Computed values

r2SCAN meta-GGA predicts that Cs2SnGeI6 (space group P4/m) (remark: doubtful: it includes the strain energy of another functional's geometry) has a ΔE$_f$ of -1.12 eV atom⁻¹.
PET-OMAD-S (machine-learned potential) predicts that TiTa$_2$ZrSi$_4$ (space group Pmm2) (remark: doubtful: it relaxed to a cell whose proportions differ from the given one's by over 8%) has a ΔE$_f$ of -0.45 eV atom⁻¹.